Simulation summary

With r²SCAN+rVV10, we obtain for C4Cl6Ge2O4Ru (#14) (remark: doubtful) an electron band mass of 4.17 m₀.